Calculations on an O atom (of a hydroxyl; neighbours Zn at 2.01 Å (which has 4 O), Zn at 2.06 Å (4 O), Zn at 2.10 Å (4 O); H at 0.968 Å; 0.97 Å from the defect) at interstitial H (charge +1; as a hydroxyl; nearest metals Zn at 2.6 Å, Zn at 2.6 Å, Zn at 2.7 Å, Zn at 3.1 Å and Ga at 3.4 Å) in a-GaZnO (Ga:Zn = 1:5) with LAK ΔSCF on r²SCAN geometries (remark: a learned potential made the glass; includes a lasting rearrangement of the glass; without the cell's charged background, about 0.2 eV higher per unit of positive charge) yield a core-level O 1s binding-energy shift (relative to its element's mean in the defect-free film) of 1.69 eV. Calculations on Li on Ga's site next to Zr on Ga's site in beta-Ga2O3 (C2/m) (charge -1, on the Ga site with 6 O at 1.94 to 2.07 Å, atom: O with 1 Ga at 1.81 Å, 1 Zr at 1.94 Å and 1 Li at 2.14 Å, 1.9 Å from the defect) with PBEsol ΔSCF on r²SCAN geometries (remark: such values missed their lab check) yield a core-level O 1s binding-energy shift (relative to the same site in the perfect crystal) of -0.71 eV and a core-level O 1s binding-energy shift (relative to the mean over O's sites in the perfect crystal) of -0.93 eV. With r²SCAN ΔSCF, we obtain for an O atom (of a hydroxyl; neighbours Ga at 1.85 Å (which has 4 O), In at 2.20 Å (6 O); H at 1.003 Å; 1.0 Å from the defect) at interstitial H (charge +1; as a hydroxyl; nearest metals Ga at 2.4 Å, Ga at 2.5 Å, In at 2.6 Å, Ga at 2.9 Å and In at 3.3 Å) in a-InGaO (In:Ga = 1:2) (remark: a learned potential made the glass; includes a lasting rearrangement of the glass; without the cell's charged background, about 0.2 eV higher per unit of positive charge) a core-level O 1s binding-energy shift (relative to its element's mean in the defect-free film) of 0.66 eV. With LAK ΔSCF on r²SCAN geometries, we obtain for an O atom (neighbours In at 2.08 Å (which has 5 O), In at 2.16 Å (5 O), In at 2.34 Å (6 O); 2.19 Å from the defect) at an O vacancy holding two H (charge 0; as two H on metals; the missing O was bonded to 2 In, 1 Ga and 1 Zn; nearest metals Zn at 1.7 Å, Ga at 2.0 Å, In at 2.8 Å, In at 2.8 Å and In at 3.2 Å) in amorphous indium gallium zinc oxide with an atomic ratio of In:Ga:Zn = 3:2:1 (remark: not checked against measurements; a learned potential made the glass; includes a lasting rearrangement of the glass) a core-level O 1s binding-energy shift (relative to its element's mean in the defect-free film) of 0.13 eV.